r2SCAN+rVV10 run on BN in P-6m2, neutral B interstitial, 36-atom cell finished: total magnetic moment per cell = 1 Bohr magnetons, largest atomic spin magnetic moment = 0.278 Bohr magnetons